DFT results

K3ZrNb2O9 (P-3m1, no. 164) / DFT-PBEsol / density of states within about 0.4 eV of the Fermi level 0.392 states/eV per atom
SrY3Zn4 (P4/mmm, no. 123), neutral yttrium vacancy (V_Y) (site 3 of 3), 32 atoms per supercell / r2SCAN+rVV10 / density of states within about 0.4 eV of the Fermi level 0.631 states/eV per atom
BaRh3Ge2 (P6/mmm, no. 191), strontium substituting for barium (Sr_Ba), 1 in every 6 substituted / vdW-DF3-opt1 / density of states within about 0.4 eV of the Fermi level 0.366 states/eV per atom
Sr4CaB3PN5 (Pm, no. 6), dopants on mutually distant sites / DFT-PBEsol / density of states within about 0.4 eV of the Fermi level 0.095 states/eV per atom
LaRhPdSi2 (I-4m2, no. 119), neutral interstitial silicon (Si_i), 25 atoms per supercell / r2SCAN+SOC / density of states within about 0.4 eV of the Fermi level 0.506 states/eV per atom
Pd6SnTe2 (Cm, no. 8), titanium substituting for tin (Ti_Sn), 1 in every 4 substituted / DFT-PBEsol / density of states within about 0.4 eV of the Fermi level 0.453 states/eV per atom
Fe5CoPd2Ni2 (P4/mmm, no. 123) / DFT-r2SCAN / density of states within about 0.4 eV of the Fermi level 0.696 states/eV per atom / spin polarisation near the Fermi level -62.12 % / shear modulus (Hill average) 79.34 GPa / Young's modulus (Hill average) 208.1 GPa / elastic constant C11 301.8 GPa / elastic constant C12 84.90 GPa
Ni2In3 (P-3m1, no. 164), magnesium substituting for nickel (Mg_Ni), 1 in every 12 substituted / DFT-HSE06 / density of states within about 0.4 eV of the Fermi level 0.246 states/eV per atom
La2PtCu3 (Fmmm, no. 69), gold substituting for platinum (Au_Pt), 1 in every 6 substituted / DFT-PBEsol / density of states within about 0.4 eV of the Fermi level 0.626 states/eV per atom
Pt4Pd5In4 (P-1), Sn substituting for In (site 2 of 2), 1 in 8 / DFT-r2SCAN / density of states within about 0.4 eV of the Fermi level 0.416 states/eV per atom
PuGa6 (P4/nbm, no. 125) / DFT (LDA) (remark: not the ground state) / density of states within about 0.4 eV of the Fermi level 1.178 states/eV per atom / spin polarisation near the Fermi level 74.97 % / largest spin moment on one atom 4.961 μB
UCuPO (P4/nmm, no. 129), nickel substituting for copper (Ni_Cu), 1 in every 8 substituted / DFT-r2SCAN / density of states within about 0.4 eV of the Fermi level 0.502 states/eV per atom / spin polarisation near the Fermi level 86.75 % / net spin moment of the cell 15.2 μB / largest spin moment on one atom 2.000 μB
ZrNbRu2 (Fm-3m, no. 225), neutral zirconium-on-ruthenium antisite (Zr_Ru), 32 atoms per supercell / DFT-r2SCAN / density of states within about 0.4 eV of the Fermi level 0.702 states/eV per atom
L10 PdHg / DFT-PBEsol / density of states within about 0.4 eV of the Fermi level 0.292 states/eV per atom / shear modulus (Hill average) 39.11 GPa / Young's modulus (Hill average) 107.7 GPa / elastic constant C11 200.4 GPa / elastic constant C12 103.1 GPa / elastic constant C13 131.1 GPa
Sr2Ca3Pd2 (P-1, no. 2) / DFT (LDA) / density of states within about 0.4 eV of the Fermi level 0.531 states/eV per atom
RhPtGe (F-43m, no. 216), cobalt substituting for rhodium (Co_Rh), 1 in every 8 substituted / DFT-r2SCAN / density of states within about 0.4 eV of the Fermi level 0.376 states/eV per atom
SrIrIn2Ga2 (Pmma, no. 51), neutral interstitial iridium (Ir_i), 24 atoms per supercell / DFT-PBEsol / density of states within about 0.4 eV of the Fermi level 0.217 states/eV per atom
Ti5Ga11 (P4mm, no. 99) / MS-PBEl / density of states within about 0.4 eV of the Fermi level 0.376 states/eV per atom
Mg3ZrCu8 (P3m1) / DFT-PBEsol / density of states within about 0.4 eV of the Fermi level 0.430 states/eV per atom
CaCuZnAl (R3m, no. 160) / DFT-PBEsol / density of states within about 0.4 eV of the Fermi level 0.424 states/eV per atom
Fe3Co4NiB4 (Amm2, no. 38), chromium substituting for iron (Cr_Fe) (next to 4 B, 6 Co, 4 Fe and 1 Ni), 1 in every 9 substituted / DFT-PBEsol / density of states within about 0.4 eV of the Fermi level 0.952 states/eV per atom / spin polarisation near the Fermi level -28.41 % / net spin moment of the cell 23.63 μB / largest spin moment on one atom 1.839 μB
YCu4As2 (P4_2/mnm, no. 136) / N12 / density of states within about 0.4 eV of the Fermi level 0.265 states/eV per atom
alpha-WP2, neutral carbon interstitial defect (C_i), 36 atoms per supercell / DFT-HSE06 / density of states within about 0.4 eV of the Fermi level 0.199 states/eV per atom
rock-salt YS (Fm-3m), Se substituting for S, 12.5% Se / DFT-PBEsol / density of states within about 0.4 eV of the Fermi level 0.438 states/eV per atom
RuO2 (C2/m, no. 12), chlorine substituting for oxygen (Cl_O) (site 1 of 3), 1 in every 24 substituted / DFT-HSE06 (remark: doubtful: the cell isn't fully relaxed) / density of states within about 0.4 eV of the Fermi level 0.220 states/eV per atom
HfTiGaC (P-3m1, no. 164), silicon substituting for carbon (Si_C) (next to 6 Ti), 1 in every 8 substituted / r2SCAN+D3(BJ)-ATM / density of states within about 0.4 eV of the Fermi level 0.359 states/eV per atom
WPd12 (Im-3, no. 204), gold substituting for palladium (Au_Pd), 1 in every 24 substituted / HSEsol / density of states within about 0.4 eV of the Fermi level 0.618 states/eV per atom
Zr3Si2Ge (C2/c) / DFT-r2SCAN / density of states within about 0.4 eV of the Fermi level 0.334 states/eV per atom / energy of mixing from ZrSi and ZrGe in the Cmcm structure 7.482 meV/atom
Y5Pd4In (P4/mmm, no. 123), lanthanum substituting for yttrium (La_Y) (14-fold site), 1 in every 20 substituted / DFT-PBEsol / density of states within about 0.4 eV of the Fermi level 0.683 states/eV per atom
LaZn2Ga (Pmma) / DFT-r2SCAN / density of states within about 0.4 eV of the Fermi level 0.379 states/eV per atom
VCr4Al (F-43m, no. 216) / DFT-PBEsol / density of states within about 0.4 eV of the Fermi level 0.603 states/eV per atom
NbW3Mo2C3 (P3m1, no. 156), neutral interstitial carbon (C_i), 36 atoms per supercell / DFT-PBEsol / density of states within about 0.4 eV of the Fermi level 0.456 states/eV per atom